Simulation summary

Crystal & Space group & System & Theory & Remark & Result \\
\hline
fluorinated wurtzite ZnO(10-10), with 11.9 F per nm² & - & surface Zn atom (bonded to 3 F and O, and to Cl of the adsorbate; 1.4 Å below the adsorbate-free surface's top heavy atom; Zn-F 1.93 to 2.13 Å, Zn-O 2.05 Å, Zn-adsorbate Cl 2.30 Å) beside reacted HfCl4 (split into Cl3Hf (on F, O and Zn) and Cl (on Zn)), θ = 0.75 nm⁻² & r2SCAN on r2SCAN+rVV10 geometries & the surface is metastable, as it has a lower form; other products may be lower & Bader charge of Zn (ground state) 1.38 e; Bader charge of Zn (with the core hole, counting its charge) 1.96 e \\
IGZO (InGaZnO₄) & P2/m, no. 10 & O–Ga defect pair (Oᵢ–Ga_Zn), Ga and Zn ordered in rows, charge -1, on the O site with 2 Ga at 1.89 to 1.90 Å and 2 Zn at 1.99 to 2.34 Å, atom: Zn with 6 O at 1.99 to 2.25 Å, 2.0 Å from the defect & r2SCAN & - & Bader charge of Zn (ground state) 1.37 e; change in the Bader charge of Zn (from the perfect crystal) 0.04 e \\